Simulation summary

Task: estimate the transition-state theory on rev-vdW-DF2//r2SCAN+rVV10 result for the reaction O-H* + Cu(dmap)2 → O-Cu(dmap)* + Hdmap (Cu(dmap)2 = bis(1-dimethylamino-2-propoxo)copper) at a full inhibitor layer of (dimethylamino)trimethylsilane (bound by SiMe3(NMe2) + H* → SiC3H9* + C2H7N; 2.8 per nm²) on a-SiO₂ slab with 4.1 surface OH per nm² (1.45 nm² supercell, gas pressure 10 Pa) (remark: not checked against measurements; crowded by its periodic images; one patch of a glass that a learned potential made; the slab has a lower form; with estimated vibrations).
Answer: Arrhenius activation energy at 250 °C, relative to the adsorbed state 2.00 eV and lg(k/s⁻¹) for the reaction starting from the adsorbed state, 250 °C -9.5

Task: estimate the optB88-vdW//r2SCAN+rVV10 result for the reaction HfCp(OMe)3 → Hf(C5H5)(OMe)2* + OMe* (HfCp(OMe)3 = (cyclopentadienyl)trimethoxohafnium) at a full inhibitor layer of acetylacetone (enol) (bound by Hacac → C5H7O2* + ½ H2; 2.7 per nm²) on Cu (111), bare (lateral cell area: 1.48 nm²) (remark: not checked against measurements; a product has no bond to the surface, and might desorb; the inhibitors move aside, over an unknown barrier).
Answer: adsorbed-product state energy with respect to the isolated reactants -0.99 eV

Task: estimate the optB88-vdW//r2SCAN+rVV10 result for the reaction SiMe2(C2H4CF3)(NMe2) → C7H15F3NSi* + H* (by C-H scission, on the surface's metal atoms; SiMe2(C2H4CF3)(NMe2) = (dimethylamino)dimethyl(3,3,3-trifluoropropyl)silane) on bare TiN(100) (1.16 nm² cell) (remark: r2SCAN+rVV10 missed its lab check on barriers).
Answer: energy barrier with respect to the adsorbed state 1.54 eV and ΔE‡ relative to the separated reactants 0.16 eV

Q: What does transition-state theory on r2SCAN+rVV10 give for the reaction Co(C5H5)(CO)* + H2 → CoH(C5H5)(CO)* + H* (with that H on an atom that held the fragment) on amorphous Si3N4 with 4.3 NH2 and 4.3 NH per nm², carrying the product of CoCp(CO)2 → Co(C5H5)(CO)* + CO (1.16 nm² supercell, gas pressure 10 Pa) (remark: not checked against measurements; a spin crossing wasn't calculated; from a constrained structure, not a true saddle; its edge-sharing tetrahedra may be unusually reactive; its electronic state is in doubt; one patch of a glass that a learned potential made; the precursor's own reaction is doubtful; the slab has a lower form; with estimated vibrations)?
A: The lg(A/s⁻¹) for the forward reaction of the adsorbed reactant, T = 250 °C is 12.5 and the lg(k/s⁻¹) for the reaction starting from the adsorbed state, 250 °C is 8.6.

Q: What does r2SCAN+rVV10 give for the reaction [C6H5N]H* + Zr(NMe2)4 → [C6H5N]Zr(NMe2)3* + HNMe2 (Zr(NMe2)4 = tetrakis(dimethylamido)zirconium) at a full inhibitor layer of aniline (bound by aniline + OH* → C6H6N* + H2O; 2.3 per nm²), less one molecule per cell, on monoclinic ZrO₂(1̄11), hydroxylated (4.5 bridging OH per nm²) (lateral cell area: 1.33 nm²) (remark: not checked against measurements)?
A: The ΔE‡ relative to the separated reactants is -0.89 eV, the energy barrier with respect to the adsorbed state is 1.25 eV, the adsorbed-product state energy with respect to the isolated reactants is -2.07 eV and the net reaction energy with reactants and products at infinite separation is -2.51 eV.

Task: estimate the ωB97M-V//r2SCAN+rVV10 result for the reaction O-H* + CoCp(CO)2 → O-Co(CO)2* + CpH (CoCp(CO)2 = dicarbonyl(cyclopentadienyl)cobalt) on a-HfO₂ slab with 6.7 surface OH per nm² (lateral cell area: 1.19 nm²) (remark: not checked against measurements; one patch of a glass that a learned potential made; other bonds change too).
Answer: adsorbed-product state energy with respect to the isolated reactants 0.50 eV, net reaction energy with reactants and products at infinite separation 0.57 eV and product desorption energy 0.07 eV

Task: estimate the rev-vdW-DF2//r2SCAN+rVV10 result for the reaction O-H* + HfCl4 → O-HfCl3* + HCl at a full inhibitor layer of bis(dimethylamino)dimethylsilane (bound by SiMe2(NMe2)2 + H* → SiC4H12N* + C2H7N; 1.4 per nm²), less one molecule per cell, on Cu₂O(100) surface bearing 5.6 bridging OH groups per nm², representing the native oxide of copper (lateral cell area: 1.43 nm²) (remark: not checked against measurements).
Answer: net reaction energy with reactants and products at infinite separation -0.76 eV

Q: What does transition-state theory on r2SCAN+rVV10 give for the reaction Ru(tmm)(CO)3 → Ru(tmm)(CO)2* + CO (Ru(tmm)(CO)3 = tricarbonyl(trimethylenemethane)ruthenium) at a full inhibitor layer of pyridine (bound by pyridine → C5H4N* + H*; 2.0 per nm²), less one molecule per cell, on Mo native oxide, modeled as a-MoO₃ with 4.1 OH/nm² (1.46 nm² supercell, gas pressure 10 Pa) (remark: not checked against measurements; from a constrained structure, not a true saddle; one patch of a glass that a learned potential made; with estimated vibrations)?
A: The lg(A/s⁻¹) for the forward reaction of the adsorbed reactant, T = 250 °C is 14.0 and the lg(k/s⁻¹) for the reaction starting from the adsorbed state, 250 °C is -3.6.

Task: estimate the optB88-vdW//r2SCAN+rVV10 result for the reaction [C6H5N]H* + Ru(EtCp)2 → [C6H5N]Ru(EtCp)* + EtCpH (Ru(EtCp)2 = bis(ethylcyclopentadienyl)ruthenium) at a full inhibitor layer of aniline (bound by aniline → C6H6N* + H*; 2.7 per nm²) on clean, unfunctionalized surface of amorphous Al₂O₃ (lateral cell area: 1.11 nm²) (remark: not checked against measurements; an unconfirmed saddle; one patch of a glass that a learned potential made).
Answer: ΔE‡ relative to the separated reactants 2.14 eV and energy barrier with respect to the adsorbed state 3.79 eV

Task: estimate the optB88-vdW//r2SCAN+rVV10 result for the reaction [C4H9S]* + TiBr4 → Br* + [C4H9S]TiBr3 at a full inhibitor layer of butanethiol (bound by BuSH → C4H9S* + ½ H2; 5.7 per nm²) on Ru (0001), bare (lateral cell area: 1.57 nm²) (remark: not checked against measurements).
Answer: net reaction energy with reactants and products at infinite separation 1.43 eV

Q: What does transition-state theory on optB88-vdW//r2SCAN+rVV10 give for the reaction HfCp2Me2 → Hf(C5H5)2Me* + Me* (HfCp2Me2 = bis(cyclopentadienyl)dimethylhafnium) at a full inhibitor layer of aniline (bound by aniline → C6H6N* + ½ H2; 2.7 per nm²) on bare W(110) (1.48 nm² cell, gas at 10 Pa) (remark: not checked against measurements; from a constrained structure, not a true saddle; its electronic state is in doubt; the final products' energy is unknown; with estimated vibrations)?
A: The common logarithm of the net per-site reaction rate in s⁻¹ at 150 °C, competition from other reactions ignored is -29.7, the common logarithm of the net per-site reaction rate in s⁻¹ at 250 °C, competition from other reactions ignored is -24.8 and the common logarithm of the net per-site reaction rate in s⁻¹ at 350 °C, competition from other reactions ignored is -21.4.

Q: What does transition-state theory on optB88-vdW//r2SCAN+rVV10 give for bis(acetylacetonato)dicarbonylruthenium adsorbed on Mo (110), bare (lateral cell area: 1.54 nm²) (remark: not checked against measurements; the adsorbed molecule has a nearly broken bond)?
A: The Arrhenius parameter E_a of molecular desorption at 250 °C is 4.84 eV, the common logarithm of k_des in s⁻¹ for the molecularly adsorbed species leaving intact at 150 °C is -36.1, the common logarithm of k_des in s⁻¹ for the molecularly adsorbed species leaving intact at 250 °C is -25.1, the common logarithm of k_des in s⁻¹ for the molecularly adsorbed species leaving intact at 350 °C is -17.6 and the common logarithm of k_des in s⁻¹ for the molecularly adsorbed species leaving intact at 450 °C is -12.3.